Simulation summary

DD-PBE0 on HSE06 geometries gives a Nb_Zr center in monoclinic ZrO2 (charge -1, spin 1, about C1 symmetry, nucleus: Nb with 7 O at 2.11 to 2.28 Å, part of the defect and with the most spin) (remark: transition-metal guests' couplings missed their lab check; much of the isotropic part may be the PAW potential's error; the PAW potential put a test molecule's isotropic part far off; the orbital term is left out, and may be large) an isotropic hyperfine parameter a(⁹³Nb) of -235 MHz. HSE06 hybrid DFT gives a Nb_Si center in zinc-blende SiGe (space group F-43m) (an ordered alloy, charge 0, spin 1/2, about D2d symmetry, nucleus: Nb with 4 Ge at 2.54 Å, part of the defect and with the most spin) (remark: transition-metal guests' couplings missed their lab check; much of the isotropic part may be the PAW potential's error; the PAW potential put a test molecule's isotropic part far off; the orbital term is left out, and may be large) an isotropic hyperfine parameter a(⁹³Nb) of -47.4 MHz.